Q: What does HSE06 give for an interface-adjacent H interstitial in the Al$_2$SiO$_5$/GaN(0001) heterostructure (2.4 Å into the GaN from interface 2, the N face, (000-1), of GaN against Al2SiO5, bonded to 1 Ga + 1 N at charge +1, bonded to 2 Ga at charge -1) (remark: one site in one model; one charge is only metastable; this method missed its lab check; includes rebonding)?
A: The Franck–Condon (vertical) charge transition level, 0 → +1, above the GaN valence band edge is 0.03 eV, the lattice relaxation energy following the vertical 0 → +1 transition is 4.59 eV and the mass-weighted displacement ΔQ between charge states +1 and 0 is 7.2 amu^½ Å.